Ca2LaBiN (calcium lanthanum bismuth nitride) [P4/mmm] by r2SCAN+rVV10 -> theoretical band gap with spin-orbit coupling 0.00 eV